First-principles data

Task: estimate the r2SCAN result for Cs2C3HO3N3·2H2O (#44).
Answer: avg. Bader vol. (Cs) 36.3 Å3, avg. Bader vol. (C) 4.8 Å3, avg. Bader vol. (O) 18.8 Å3, avg. Bader vol. (N) 16.2 Å3 and avg. Bader vol. (H) 2.0 Å3

Task: estimate the r2SCAN result for MgTa2O6 (P42/mnm).
Answer: avg. Bader vol. (Mg) 4.7 Å3, avg. Bader vol. (Ta) 8.9 Å3 and avg. Bader vol. (O) 13.3 Å3

Task: estimate the r²SCAN+rVV10 result for Ba6PdSe5 (#12).
Answer: avg. Bader vol. (Ba) 28.6 Å3, avg. Bader vol. (Pd) 41.7 Å3 and avg. Bader vol. (Se) 43.1 Å3

Q: What does r2SCAN give for Hf2CoZn (#123)?
A: The avg. Bader vol. (Hf) is 15.3 Å3, the avg. Bader vol. (Co) is 18.8 Å3 and the avg. Bader vol. (Zn) is 18.1 Å3.

Q: What does r2SCAN give for Zr2RhZn (Amm2)?
A: The avg. Bader vol. (Zr) is 15.3 Å3, the avg. Bader vol. (Rh) is 23.8 Å3 and the avg. Bader vol. (Zn) is 19.6 Å3.

Q: What does r2SCAN give for NaLuAs2O7 (#5)?
A: The avg. Bader vol. (Na) is 8.9 Å3, the avg. Bader vol. (Lu) is 12.1 Å3, the avg. Bader vol. (As) is 7.6 Å3 and the avg. Bader vol. (O) is 16.8 Å3.

Task: estimate the r2SCAN result for V4WFe5 (P4/mmm).
Answer: avg. Bader vol. (V) 10.6 Å3, avg. Bader vol. (W) 16.3 Å3 and avg. Bader vol. (Fe) 13.9 Å3

Q: What does r2SCAN give for olivine-type Mg2GeSe4?
A: The avg. Bader vol. (Mg) is 6.2 Å3, the avg. Bader vol. (Ge) is 15.7 Å3 and the avg. Bader vol. (Se) is 35.0 Å3.

Task: estimate the r2SCAN result for Sc3IrIn2Al3 (#189).
Answer: avg. Bader vol. (Sc) 12.3 Å3, avg. Bader vol. (Ir) 37.7 Å3, avg. Bader vol. (In) 33.7 Å3 and avg. Bader vol. (Al) 11.2 Å3

Q: What does r²SCAN+rVV10 give for TlLaOSe (#12)?
A: The avg. Bader vol. (Tl) is 30.1 Å3, the avg. Bader vol. (La) is 19.5 Å3, the avg. Bader vol. (O) is 13.1 Å3 and the avg. Bader vol. (Se) is 33.0 Å3.

Task: estimate the r2SCAN result for Sr2CeBiO6 (P21/c).
Answer: avg. Bader vol. (Sr) 17.2 Å3, avg. Bader vol. (Ce) 15.5 Å3, avg. Bader vol. (Bi) 15.2 Å3 and avg. Bader vol. (O) 15.4 Å3

Q: What does r2SCAN give for Ga(SO4)F (P-1)?
A: The avg. Bader vol. (Ga) is 6.6 Å3, the avg. Bader vol. (S) is 3.3 Å3, the avg. Bader vol. (O) is 14.3 Å3 and the avg. Bader vol. (F) is 13.1 Å3.